Simulation summary

1. InGaZnO4 quenched into the amorphous state at 270 K ps⁻¹, O atom (bonded to 1 In and 2 Ga; 3.53 Å from the defect) at interstitial H (charge +1; as a hydroxyl; nearest metals Ga at 2.3 Å, In at 2.5 Å, Ga at 2.5 Å, Zn at 2.6 Å and Ga at 2.7 Å): LAK on r2SCAN geometries (remark: such values missed their lab check; a learned potential made the glass) ¹⁷O quadrupolar coupling constant C_Q 5.33 MHz